According to r2SCAN, an As dangling bond (backed by one Al, one Ga and one In) with added SH near the interface of Al2O3 on As-terminated In0.5Ga0.5As(001) (0.8 Å into In<sub>0.5</sub>Ga<sub>0.5</sub>As from its As-terminated (001) underside, which forms interface 2 with Al<sub>2</sub>O<sub>3</sub>) (remark: one site in one model; the site was built around H, so may be tight; a lower structure may be missing; the passivant also bonds to other atoms; includes a wider rearrangement of the stack; a nearby site is lower; a lower state of another sort isn't counted; not checked against measurements) has a SH dissociation energy to the free SH radical, Fermi level at the conduction-band edge of In<sub>0.5</sub>Ga<sub>0.5</sub>As of 2.03 eV.